Computed values

HSE gives Mo2Nb3Rh (P4/mmm) a calculated band gap of 0.00 eV. r2SCAN+rVV10 gives BCaIr2P (I4mm) an energy of formation of -0.78 eV/atom.